- Rh$_{2}$Ru$_{2}$Mn$_{2}$SiGe (P$\bar{4}$m2, #115): PET-OMat-S (machine-learned potential) ΔE$_{mix}$ vs. F$\bar{4}$3m MnRuRhGe and F$\bar{4}$3m MnRuRhSi 0.635 meV/atom
- Mn4Ru4Rh4Si3Ge (P-43m): DFT (r2SCAN) (remark: doubtful: it includes the strain energy of another functional's geometry) ΔE$_{mix}$ vs. F$\bar{4}$3m MnRuRhGe and F$\bar{4}$3m MnRuRhSi 0.612 meV/atom